Computed values

Task: estimate the hybrid DFT (HSE06) result for WVTiC3 (P-6) (remark: without LO-TO splitting).
Answer: maximum zone-center phonon frequency (no LO-TO splitting) 684 cm⁻¹

Task: estimate the hybrid DFT (HSE06) result for Ba2HfZrP4 (P2/m) (remark: without LO-TO splitting).
Answer: maximum zone-center phonon frequency (no LO-TO splitting) 319 cm⁻¹